{"formula": "AlGaLi2O4", "sg": "No. 166", "xc": "G0W0 from r²SCAN (with r²SCAN's spin-orbit coupling added)", "calculated direct QP gap (G₀W₀+SOC) [eV]": 7.82, "calculated energy of the minimum direct gap above Eg in G₀W₀ with SO coupling [eV]": 0.08}
{"formula": "Na3Mg2NbO6", "sg": "C2/m", "xc": "G0W0 from r²SCAN (with r²SCAN's spin-orbit coupling added)", "calculated direct QP gap (G₀W₀+SOC) [eV]": 6.42, "calculated energy of the minimum direct gap above Eg in G₀W₀ with SO coupling [eV]": 0.07}
{"formula": "AuLaO", "sg": "No. 129", "xc": "G0W0 from r²SCAN (with r²SCAN's spin-orbit coupling added)", "calculated direct QP gap (G₀W₀+SOC) [eV]": 1.18, "calculated energy of the minimum direct gap above Eg in G₀W₀ with SO coupling [eV]": 0.54}
{"formula": "corundum-type Ta2Mg4O9", "xc": "G0W0 from r²SCAN (with r²SCAN's spin-orbit coupling added)", "calculated direct QP gap (G₀W₀+SOC) [eV]": 6.88, "calculated energy of the minimum direct gap above Eg in G₀W₀ with SO coupling [eV]": 0.00}
{"formula": "LiMgAs", "sg": "F-43m", "xc": "G0W0 from r²SCAN (with r²SCAN's spin-orbit coupling added)", "calculated direct QP gap (G₀W₀+SOC) [eV]": 3.00, "calculated energy of the minimum direct gap above Eg in G₀W₀ with SO coupling [eV]": 0.55}
{"formula": "4H-SiC", "sg": "P63mc", "xc": "G0W0 from r²SCAN", "calculated direct QP gap (G₀W₀+SOC) [eV]": 4.71, "calculated energy of the minimum direct gap above Eg in G₀W₀ with SO coupling [eV]": 1.24}
{"formula": "ZrHfCa2O6", "sg": "No. 14", "xc": "G0W0 from r²SCAN (with r²SCAN's spin-orbit coupling added)", "calculated direct QP gap (G₀W₀+SOC) [eV]": 6.46}
{"formula": "ditin trisulfide (Sn2S3)", "sg": "No. 148", "xc": "G0W0 from r²SCAN (with r²SCAN's spin-orbit coupling added)", "calculated direct QP gap (G₀W₀+SOC) [eV]": 1.41, "calculated energy of the minimum direct gap above Eg in G₀W₀ with SO coupling [eV]": 0.18}